Simulation summary

At the PBE+D3(BJ) level, the point defect Ge$_{\mathrm{P}}$ in Al$_2$NP in R$\bar{3}$m (1 in 7) shows an electronic density of states near the Fermi level (within about 0.4 eV) of 0.198 states/eV per atom. At the PBEsol+SOC level, the point defect Sb$_{\mathrm{S}}$ in a sheet of Nb$_2$CS$_2$ (25% Sb) shows an electronic density of states near the Fermi level (within about 0.4 eV) of 0.324 states/eV per atom. At the optB86b-vdW level, Pb2GaVO6 in P4/mmm shows an electronic density of states near the Fermi level (within about 0.4 eV) of 0.073 states/eV per atom. According to PBEsol, the neutral point defect Va$_{\mathrm{Ni}}$ (next to 1 Ge and 2 Si) in Sr$_2$Ni$_2$SiGe in Pmm2 (24-atom cell) has an electronic density of states near the Fermi level (within about 0.4 eV) of 0.781 states/eV per atom. According to PBE, the neutral point defect Va$_{\mathrm{Cu}}$ in Au$_2$CuIn in P4/mmm (under +1% of biaxial strain in the (001) plane, 32-atom cell) has an electronic density of states near the Fermi level (within about 0.4 eV) of 0.305 states/eV per atom. At the PBE level, Ba$_2$BiPbO$_6$ in C2/m shows an electronic density of states near the Fermi level (within about 0.4 eV) of 0.108 states/eV per atom and an E$_{mix}$ (ref. BaBiO$_3$ and BaPbO$_3$, both C2/m) of -6.782 meV/atom. At the PBE level, the neutral point defect Va$_{\mathrm{Ti}}$ in Ti$_2$CoNiSi$_8$ in Cmmm (24-atom cell) shows an electronic density of states near the Fermi level (within about 0.4 eV) of 0.417 states/eV per atom. According to PBEsol, Zn substituting for Al (site 1 of 3) in HfAl3 in C2/m (1 in 24) has an electronic density of states near the Fermi level (within about 0.4 eV) of 0.263 states/eV per atom. According to r²SCAN, the point defect Co$_{\mathrm{Ru}}$ in ThRu$_2$ in I4$_1$/amd (under +1% of biaxial strain in the (001) plane, 1 in 16) has an electronic density of states near the Fermi level (within about 0.4 eV) of 0.991 states/eV per atom, a spin polarisation near the Fermi level of -7.29 %, a net spin magnetisation per cell of 5.564 μ_B and a highest spin magnetic moment among all atomic sites of 1.688 μ_B. According to PBE, the neutral point defect Va$_{\mathrm{Zr}}$ in ZrGa$_3$ in C2/m (32-atom cell) has an electronic density of states near the Fermi level (within about 0.4 eV) of 0.314 states/eV per atom. According to WC, the point defect Al$_{\mathrm{Ge}}$ in W$_3$Ge$_2$Si$_4$ in I4/mmm (25% Al) (remark: doubtful) has an electronic density of states near the Fermi level (within about 0.4 eV) of 0.226 states/eV per atom. According to PBEsol, the point defect B$_{\mathrm{C}}$ (site 3 of 3) in ZrTa$_4$C$_5$ in R$\bar{3}$m (5% B) has an electronic density of states near the Fermi level (within about 0.4 eV) of 0.292 states/eV per atom.